crystal	symmetry	theory	mean nearest-neighbour (NN) distance of osmium for a coordination number of 6 [Å]	mean nearest-neighbour (NN) distance of ruthenium for a coordination number of 6 [Å]
OsRuPO5	C2/c	r²SCAN	2.091	2.100